First-principles data

When B7N3P3As (space group Imm2) (+1.6% uniaxial strain along [001]) is calculated with r2SCAN, the longest distance from B to its first shell of neighbours is 1.971 Å and the mean transverse strain is -0.301 %.

When Sn$_4$Fe$_3$ (space group C2/m) (4.5 GPa) is calculated with PBEsol, the longest distance from Fe to its first shell of neighbours is 2.766 Å and the change in volume is -3.827 %.

When Al$_2$In$_4$Sb$_3$As$_3$ (space group P$\bar{4}$m2) (+1.2% biaxial strain parallel to (001)) is calculated with TASK, the median energy of the optical transitions is 4.375 eV.

We ran AK13 on NbYS$_4$ (space group I4$_1$/a) and found that its calculated band gap is 1.4 eV.

When Pd$_5$V (space group Cmmm) is calculated with PBEsol+SOC, the net magnetic moment is 0.1 μB per atom.

We ran AM05 on B$_2$CO (space group I$\bar{4}$2d) and found that its mean electron effective mass is 0.44 electron masses.

We ran PBEsol on HgPbTe$_2$ (space group C2/m) and found that its density of states within about 0.2 eV of the Fermi level is 0.325 states/eV per atom.

We ran SevenNet-0 (machine-learned potential) on WNb$_6$Si (space group Pm$\bar{3}$) (same cell size and shape as V$_6$WSi) and found that its bulk modulus is 564 GPa.